DFT results

We ran PET-MAD-S 1.6 (machine-learned potential) on Ti4WPd3 in P4/mmm and found that its cell volume per atom is 15.7 Å^3/atom.

We ran DFT-PBEsol on CdZn3S3Te in P3m1 and found that its ΔEf is -0.62 eV atom⁻¹.

We ran DFT-r2SCAN on Cr3FeAl4 in P4/mmm (remark: not the ground state) and found that its magnetic moment is 1.31 μB per atom.

We ran DFT-r2SCAN on Mg7CdO8 in R-3m and found that its mass density is 4.385 g/cc, its average distance from each atom to its closest neighbor is 2.119 Å, its unit-cell parameter a is 3.006 Å, its lattice parameter c is 59.60 Å and its average of the 6 shortest interatomic distances from the Cd site is 2.320 Å.

When Li3HF2 in Immm is calculated with DFT-r2SCAN, the ΔEf is -2.25 eV atom⁻¹.

When Ti3InAl2 in P4/mmm is calculated with PET-OMAD-S (machine-learned potential), the isotropic shear modulus μ (Hill approximation) is 56.71 GPa, the Hill-averaged Young's modulus is 144.6 GPa, the C11 is 179.1 GPa, the C12 is 58.72 GPa, the C13 is 86.38 GPa and the C33 is 143.5 GPa.

We ran SCAN on L12-ordered Fe3Pt (+3% biaxial (111) strain at constant perpendicular cell length) and found that its magnetic moment is 2.38 μB per atom. In the lab, unstrained Fe3Pt (Cu3Au (L1_2) type, ordered, Pm-3m) shows a saturation moment per atom of 2.2 μB (extrapolated to 0 K, magnetization).

We ran DFT-PBEsol on Mg2CdZnO4 in R-3m (uniaxial strain ∥ [0001]: +1%) and found that its cell volume per atom is 10.4 Å^3/atom.